DFT results

Q: What does SevenNet-l3i5 (machine-learned potential) give for a Ge_P center in biphosphammite (H6PNO4) (site fraction 1/4) (remark: doubtful: it relaxed to a cell whose proportions differ from the given one's by over 8%)?
A: The ΔE_sub is 3.9 eV.

Q: What does rVV10 give for a S_Br center in ThBrCl [P21/m] (site fraction 1/8)?
A: The ΔE_sub is 0.2 eV.

Task: estimate the LDA result for Ru substituting for Ir in IrAs3 [Im-3] (1 in 8) (remark: doubtful: it includes the strain energy of another functional's geometry).
Answer: ΔE_sub 0.8 eV

Task: estimate the optB88-vdW result for a Bi_Hg center in CdHg3Se3Te [R3m] (site fraction 1/12) (remark: doubtful: it includes the strain energy of another functional's geometry).
Answer: ΔE_sub 0.4 eV

Task: estimate the GAM result for an Al_Ga center in ScZn2Ga2 [I4/mmm] (site fraction 1/10) (remark: doubtful: it includes the strain energy of another functional's geometry).
Answer: ΔE_sub 0.5 eV

Task: estimate the r2SCAN result for a Sn_Pb center in CsPbInCl6 [P312] (site fraction 1/6) (remark: doubtful: it includes the strain energy of another functional's geometry).
Answer: ΔE_sub 0.8 eV

Q: What does HSE06 give for a Cl_Te center (next to 1 Cd, 2 Hg and 1 Mg) in MgCd2HgTe4 [Pm] (site fraction 1/16) (remark: doubtful: it includes the strain energy of another functional's geometry)?
A: The ΔE_sub is 0.2 eV.

Task: estimate the SCAN+rVV10 result for a P_Se center (site 3 of 4) in Sn5S6Se4 [Cm] (site fraction 1/8) (remark: doubtful: it includes the strain energy of another functional's geometry).
Answer: ΔE_sub 1.9 eV

Q: What does HSE06 give for an Al_Nb center in NbAu2 [P6/mmm] (site fraction 1/9) (remark: doubtful: it includes the strain energy of another functional's geometry)?
A: The ΔE_sub is 0.7 eV.

Task: estimate the MACE-MPA-0 (machine-learned potential) result for a Si_Al center in TiRuRhAl [F-43m] (site fraction 1/8).
Answer: ΔE_sub 0.2 eV

Task: estimate the PBEsol result for V substituting for Nb in LaNb2Al4 [I4/mmm] (1 in 8).
Answer: ΔE_sub 0.4 eV

Q: What does r2SCAN+SOC give for a Ga_Ti center in alpha-titanium [P63/mmc] (site fraction 1/36) (remark: doubtful: it includes the strain energy of another functional's geometry)?
A: The ΔE_sub is -1.1 eV.

Task: estimate the BEEF-vdW result for a Bi_Te center in Cd2HgSe2Te [Imm2] (site fraction 1/5) (remark: doubtful: it includes the strain energy of another functional's geometry).
Answer: ΔE_sub 1.6 eV

Task: estimate the r2SCAN result for In substituting for Hg in Li2HgBr4 [P-42m] (1 in 4).
Answer: ΔE_sub -0.3 eV

Q: What does PET-OMat-S (machine-learned potential) give for a Cl_Te center in Sc6IrTe2 [P31m] (site fraction 1/12)?
A: The ΔE_sub is 0.7 eV.

Task: estimate the HSE06 result for an In_Ga center in chalcopyrite silver gallium telluride (site fraction 1/8).
Answer: ΔE_sub 0.0 eV

Task: estimate the PBEsol result for a K_La center (next to 3 As, 2 Bi and 1 Te) in La6BiAs3Te2 [P-1] (site fraction 1/18).
Answer: ΔE_sub 2.3 eV

Task: estimate the LDA result for a Se_N center in Zr2InN MAX phase (site fraction 1/8) (remark: doubtful: it includes the strain energy of another functional's geometry).
Answer: ΔE_sub 3.9 eV

Q: What does PET-MAD-S 1.6 (machine-learned potential) give for a P_Sb center in CuSbSnS4 [Imma] (site fraction 1/4)?
A: The ΔE_sub is 0.6 eV.

Q: What does PET-OMAD-S (machine-learned potential) give for a Na_Ca center in CaRhAl5 [P4/mmm] (site fraction 1/4)?
A: The ΔE_sub is 1.5 eV.

Q: What does r2SCAN+rVV10 give for O substituting for N (site 2 of 3) in Ca2MoN3 [P-1] (1 in 18) (remark: doubtful: it includes the strain energy of another functional's geometry)?
A: The ΔE_sub is -1.4 eV.

Q: What does HSE06+D3(BJ) give for a Se_Te center in V3Te2 [I4/mmm] (site fraction 1/10) (remark: doubtful: it includes the strain energy of another functional's geometry)?
A: The ΔE_sub is -0.7 eV.

Task: estimate the HSE06 result for an Ag_Zn center (12-fold site) in BaZn6Si2 [P4/mmm] (site fraction 1/24).
Answer: ΔE_sub -0.5 eV

Task: estimate the LDA result for a Hf_Bi center (3-fold site) in smirnite (Bi2TeO5) (site fraction 1/8) (remark: doubtful: it includes the strain energy of another functional's geometry).
Answer: ΔE_sub -5.5 eV